First-principles data

Within r2SCAN+rVV10, polar orthorhombic ZrO2 (space group 29) with cation-site Mg at 6.25% and compensating O vacancies on 3.12% of the O sublattice (polar-phase (001) in-plane lattice, ε∥ = -2%, this phase in its lowest-energy epitaxial orientation, single quasirandom Zr30Mg2O62 supercell) is found to have an average Bader charge of Mg of 1.76 e, an average Bader charge of Zr of 2.68 e and an average Bader charge of O of -1.35 e.